Simulation summary

formula	symmetry	system	functional	remark	result
gas-phase ion-pair formation e⁻ + Cu(acac)(C2Me2) → Cu(acac)⁻ + MeC≡CMe⁺ + e⁻	-	C2Me2: 2-butyne, acac: acetylacetonato	B2GP-PLYP-D3(BJ)//ωB97X-D3(BJ)	not checked against measurements	thermochemical threshold E$_{th}$(0 K) 10.84 eV
clean TiN(100) surface after addition of 5.6 Cl/nm²	-	recoil ejection of TiCl from the surface, surface-normal impulse toward the vacuum on all of TiCl, linked to the slab by 5 Ti–N bonds, its Ti located 2.25 Å below the uppermost atom, 0.71 nm² cell at 0 K	PBEsol on r2SCAN geometries	not checked against measurements	neutral TiCl removal energy at frozen geometry 9.08 eV
reaction Rh(C2H4)2(acac)(g) + 47/6 O3(g) → Rh(s) + 9 CO2(g) + 15/2 H2O(g)	-	acac: acetylacetonate	CCSD(T) with measured sublimation enthalpies	-	reaction enthalpy ΔH at T = 298 K -64.88 eV
the gas-phase reaction MoO2(acac)2 + SiH3NHSiH3 → MoO2(N(SiH3)2)(acac) + Hacac	-	second reactant: a molecular model of an imide bridge; surface modeled: silicon nitride; Hacac: acetylacetone (enol), acac: acetylacetonate	transition-state theory with Eckart tunneling on PW6B95-D3(BJ)//ωB97X-D3(BJ) (ωB97X-V for some structures)	not checked against measurements	common logarithm of the high-pressure limiting rate coefficient in cm³ molecule⁻¹ s⁻¹ at 100 °C -19.6; common logarithm of the high-pressure limiting rate coefficient in cm³ molecule⁻¹ s⁻¹ at 200 °C -18.8; common logarithm of the high-pressure limiting rate coefficient in cm³ molecule⁻¹ s⁻¹ at 300 °C -18.2; common logarithm of the high-pressure limiting rate coefficient in cm³ molecule⁻¹ s⁻¹ at 400 °C -17.8
Si3N4 on the polar faces of GaN	-	interstitial H (charge +1; 5.2 Å into the GaN from the interface at the N face (000-1) of GaN; nearest its centre are H at 0.0 Å, N at 1.0 Å and Ga at 1.9 Å) in a stack	PBEsol on HSE06 geometries	atoms' shifts narrowly missed their lab check; one small model of the interface	N 1s ΔBE due to the defect (initial state, single atom, r = 2.9 Å from the defect centre) 0.61 eV; N 1s ΔBE due to the defect (initial state, single atom, r = 3.0 Å from the defect centre) 0.35 eV; N 1s ΔBE due to the defect (initial state, single atom, r = 3.1 Å from the defect centre) 0.35 eV; initial-state contribution to the defect-induced Ga 2p binding-energy shift ΔE$_B$, averaged over 2 atoms at a distance of 3.2 Å from the defect center 0.40 eV; N 1s ΔBE due to the defect (initial state, single atom, r = 3.2 Å from the defect centre) 0.36 eV; N 1s ΔBE due to the defect (initial state, single atom, r = 3.3 Å from the defect centre) 0.35 eV
reaction Ni(dmap)2* → Ni(CH3N(CH3)CH2C(CH3)O)(dmap)* + H* on Ni/Si-terminated NiSi(111) precovered with 5.2 Cl per nm²	-	1.54 nm² cell, dmap: 1-dimethylamino-2-propoxide	r2SCAN+rVV10//rev-vdW-DF2	the same calculation in rev-vdW-DF2 missed its lab check on clean surfaces' barriers; the layer rearranges into a higher form than its reference, and a lower one may exist; the search may have missed a lower arrangement of the layer	E$_{TS}$ − E$_{IS}$, with the adsorbed reactant as initial state 1.63 eV; saddle-point energy with respect to the gaseous reactant -1.29 eV
Co diffusing along the Rh(111)/TiN(111) CSL interface (Ti termination)	-	periodic interface cell with 16:13 surface cells, 13.9° between the lattices, TiN strain -0.4% × -0.4%	DFT (r2SCAN)	this method missed its lab check; an idealized interface	solute segregation energy from the preferred site in bulk rhodium (negative for binding) -0.02 eV
fluorinated α-Al2O3(0001), with 15.3 F per nm²	-	reaction Al(NH2)2* + F* + NH3(g) → Al(NH2)3* + HF(g) at a top Al atom (originally bonded to 3 O and 3 F), 1.37 nm² cell	r2SCAN+rVV10	not checked against measurements; a state may be metastable	energy of reaction for ligand uptake 1.07 eV
amorphous SiBCN with 8% H (modelled as Si28B24N54C8H10)	-	reaction Si-N + CH3OH → Si-OCH3 + H-N of one molecule with one Si-N bond, at one 1.84 Å bond picked for a low transition state and for a low product, with the attacked Si bonded to 4 N, and the leaving N to 3 Si at angles of 108° and 129° to the bond	rev-vdW-DF2 on r2SCAN+rVV10 geometries	the same calculation in r2SCAN+rVV10 missed its lab check on reaction energies; the glass is a bond-switching model; this glass's gap and easiest reactions may be those of defects	overall reaction energy from the free gas molecule and guest-free glass to the product (negative if downhill) -1.91 eV
the reaction Al(C2H5)2(Cp)* → Al(C2H5)2* + (Cp)* on Al-terminated Ni2Al3(10-11)	-	-	optB88-vdW//rev-vdW-DF2	the same calculation in rev-vdW-DF2 missed its lab check; the barrier may be too low, as DFT didn't follow the whole path	saddle-point energy with respect to the gaseous reactant -1.77 eV
gaseous SnMe3(CH2SiMe3)	-	name: trimethyl(trimethylsilylmethyl)tin	G0W0@ωB97X-D3(BJ)//ωB97X-D3(BJ)	-	E$_B$ of occupied level 1 (numbered from the HOMO, degenerate levels grouped) 9.5 eV
gas-phase Rh(Me-amd)(CO)$_2$ + N$_2$H$_4$ → Rh(NH$_2$NH)(CO)$_2$ + HMe-amd	-	HMe-amd: N,N'-dimethylacetamidine, Me-amd: N,N'-dimethylacetamidinate	ωB97X-D3(BJ)	-	ΔS‡ (298 K, 1 bar, singlet path, vs. separated reactants) -179.0 J/(mol K); zero-point energy correction to the activation enthalpy from separated reactants (singlet pathway) -2.7 kJ mol⁻¹
tetragonal (P42/nmc) Hf0.5Zr0.5O2 with Al on 6.25% of the cation sites and compensating vacancies on 1.56% of the O sites	-	clamped to the polar phase's (001) plane at +1% biaxial strain, in its own lowest orientation, one quasi-random Hf15Zr15Al2O63 cell	r2SCAN+rVV10	the tetragonal cell is distorted, and is tetragonal only on average	mean bond length at Al sites 1.814 Å
aqueous cleavage of the Si-O bond of Si(CH=CH2)(CH3)2-OSiH3 (a cluster model of a silylated oxide or low-k film) by OH⁻	-	3 added explicit waters, c(etchant) = 1 mol/L, along the associative path	r2SCAN-D4/SMD//B3LYP-D4	this method missed its lab check; the change with temperature is unreliable	log10 of the Eyring rate constant per bond (s⁻¹) at 80 °C and 1 M etchant 2.0
WC (tungsten carbide)	P$\bar{6}$m2, No. 187	substrate-free layer, 3.06 nm thick, parallel to the (11$\bar{2}$0) plane, thickness of 21 atomic planes	DFT (r2SCAN)	magnetic here, unlike the bulk, perhaps spuriously; functionals differ widely on its moments	largest local magnetic moment on any atom 0.15 Bohr magnetons; minimum local magnetic moment (negative if antiparallel to the largest) -0.02 Bohr magnetons; signed sum of atomic magnetic moments in the 42-atom cell 0.24 Bohr magnetons
cubic SrTiO3	Pm-3m	Sc on Ti's site	DFT (r2SCAN)	-	scandium Bader net charge at a total defect charge of +1 2.06 e; scandium Bader net charge at a total defect charge of -1 2.06 e
cubic yttria	-	N–Ca defect pair (NO–CaY), charge +2, spin 1, on the Y site with 6 O at a mean 2.28 Å, about C1 symmetry, nucleus: N with 1 O at 1.26 Å, 1 Ca at 2.45 Å and 2 Y at 2.67 to 2.70 Å, part of the defect and with the most spin	DD-PBE0 on HSE06 geometries	-	¹⁴N isotropic hyperfine coupling constant 20.1 MHz; axial part b of the ¹⁴N hyperfine interaction (A∥ = a$_{iso}$ + 2b) -18.5 MHz; C$_Q$(¹⁴N) 1.98 MHz; site spin magnetisation (Voronoi-cell integration) 1.323 electrons
monoclinic hafnia	-	vacancy–In defect pair (VO–InHf), charge -3, on the O site with 3 Hf at 2.04 to 2.14 Å, atom: O with 2 Hf at 2.02 to 2.08 Å and 1 In at 2.14 Å, 2.1 Å from the defect	PBEsol ΔSCF on r2SCAN geometries	such values missed their lab check	ΔE$_B$(O 1s) relative to the same site in the perfect lattice -0.94 eV; O 1s core-level binding energy shift relative to the average over O sites in the perfect crystal -1.18 eV
amorphous oxide with a metal composition of In:Ga:Zn = 5:1:6	-	O atom (bonded to 2 In, 1 Ga and 1 Zn at 1.84 to 2.33 Å), pristine, quenched model 5	DFT (r2SCAN)	such values missed their lab check; a learned potential made the glass	¹⁷O NMR quadrupolar coupling parameter C_Q 3.79 MHz; quadrupolar asymmetry parameter η$_Q$ 0.20
low-cristobalite SiO$_2$(101) (single-silanol coverage: 4.9 nm⁻²)	-	band of the scissor of CH2 bonded to C and N (mixed with the antisymmetric deformation of CH3 bonded to C; 5 modes per cell) at the reacting site after the step O-H* + Hf(NEt2)4 → O-Hf(NEt2)3* + HNEt2, 1.6 nm² per periodic cell	r2SCAN+rVV10	such values missed their lab check in r2SCAN+rVV10; the product may have lower forms	harmonic freq. (intensity-weighted avg.) 1490 1/cm; harmonic wavenumber with deuterium substituted for hydrogen 1095 1/cm
Zn$_3$MgSe$_4$	P$\bar{4}$3m, No. 215	Pt substituting for Mg (PtMg), ordered alloy	hybrid DFT (HSE06)	-	Pt–Se nearest-neighbour bond length for charge +1 2.47 Å; off-center distance of the Pt dopant, charge state +1 0.00 Å; Pt–Se nearest-neighbour bond length for charge 0 2.47 Å; off-center distance of the Pt dopant, charge state 0 0.28 Å; Pt–Se nearest-neighbour bond length for charge -1 2.48 Å; off-center distance of the Pt dopant, charge state -1 0.03 Å
amorphous InGaZnO$_4$ with a surface OH density of 6.9 nm⁻²	-	band of the C-C stretch of CH3 bonded to C (the lower in wavenumber of 2 such; 2 modes per cell) at the reacting site before the step O-SiH2(NEt2)* + H2O → O-SiH2(OH)* + HNEt2 (earlier: SiH2(NEt2)2 binds at O-H and loses NEt2 as HNEt2), 1.2 nm² per periodic cell	rev-vdW-DF2	such values missed their lab check in r2SCAN+rVV10; one small patch, and a learned potential made the glass	harmonic freq. (intensity-weighted avg.) 904 1/cm
O vacancy near the interface between amorphous Al$_2$O$_3$ and monolayer MoS$_2$, Al$_2$O$_3$ on top	-	distance to interface 1 = 6.2 Å, in a-Al$_2$O$_3$, Al coordination number 3	HISS	one site in one model; a nearby site is lower; a lower state of another sort isn't counted; includes a wider rearrangement of the stack; not converged with the cell's size; a lower structure may be missing; the same calculation in HSE06 missed its lab check	U_eff = E(q+1) + E(q−1) − 2E(q) at q = +1 -0.89 eV
reaction vtms* → Si(CH3)2(CHCH2)* + CH3* on Al/Cu-terminated θ-CuAl2(101)	-	vtms: vinyltrimethylsilane, SiC5H12	RPBE//rev-vdW-DF2	-	saddle-point energy with respect to the gaseous reactant 1.82 eV
AlTi$_2$N	P6$_3$/mmc, No. 194	one F atom captured by the Al monovacancy, F coordinated by 3 Ti	r2SCAN+rVV10 on rescaled r2SCAN geometries	not checked against measurements	interstitial F–vacancy binding energy without zero-point correction (positive = attractive) 2.06 eV; F–vacancy binding energy (relative to interstitial F, positive for attraction, with r2SCAN ZPE correction) 2.04 eV
B on Zr's site in amorphous Cu50Zr50	-	mean over sites	DFT (r2SCAN)	not checked against measurements; a learned potential made the glass; only 1 site gave a value	ΔE$_{sub}$, reference: bulk B, bulk Zr 1.00 eV
amorphous In2O3	-	O atom (bonded to 4 In; 3.02 Å from the defect) at interstitial H (charge -1; as H on metal; nearest metals In at 1.9 Å, In at 2.8 Å, In at 2.8 Å, In at 3.1 Å and In at 3.5 Å)	LAK on r2SCAN geometries	such values missed their lab check; a learned potential made the glass; usually not the lowest form at this charge; the sign means little, as η is near 1	¹⁷O NMR quadrupolar coupling parameter C_Q -1.99 MHz
extra Y atom in H-free amorphous silicon oxycarbide with 9% C	-	cell average, taking the minimum-energy configuration from each cell	DFT (r2SCAN)	not checked against measurements; the glass is a bond-switching model; a charge between them is left out, as it didn't stay on the guest	charge-state transition level (3+/+) referenced to the VBM 1.89 eV
ZrC	Fm-3m	Ag migration by the interstitial mechanism	DFT (r2SCAN)	not checked against measurements	activation energy for migration in three dimensions 2.48 eV; transition-state solution energy of Ag, highest saddle, vs. elemental bulk Ag 9.72 eV; ΔE (true interstitial − most stable form, on a host atom's site) 1.55 eV; E$_m$ for the direct interstitial mechanism, solute never residing on a host site 0.93 eV
pristine monoclinic ZrO$_2$($\bar{1}$11)	-	C atom (bonded to 2 H, O and C; one of 4 alike) of intact adsorbed Si(OEt)4, surface coverage 0.75 nm⁻²	HSE06 ΔSCF on r2SCAN+rVV10 geometries	its lab check passed, but had no case like this	C 1s core-level binding energy (CLBE, from the surface's pre-adsorption vacuum level, aligned to one measured peak) 291.74 eV
amorphous In-Ga-Zn oxide (In:Ga:Zn = 2:1:2)	-	Ga atom (bonded to 4 O; 2.69 Å from the defect) at interstitial H (charge +1; as a hydroxyl; nearest metals In at 2.6 Å, Zn at 2.7 Å, In at 2.7 Å, Ga at 2.7 Å and In at 3.0 Å)	HSE06 on r2SCAN geometries	such values missed their lab check; a learned potential made the glass	⁷¹Ga quadrupole coupling C_Q (eQV_zz/h) 19.8 MHz
the gas-phase protolysis Co(CH2CHCH2)(CO)3 + CH3CH(CH3)OH → Co(CH3CH(CH3)O)(CO)3 + CH3CHCH2	-	-	ωB97M-V//ωB97X-D3(BJ)	-	Eckart tunneling coefficient at the highest-lying TS of the triplet channel at 100 °C 2.7; Eckart tunneling coefficient at the highest-lying TS of the triplet channel at 200 °C 1.8; Eckart tunneling coefficient at the highest-lying TS of the triplet channel at 300 °C 1.5; Eckart tunneling coefficient at the highest-lying TS of the triplet channel at 400 °C 1.3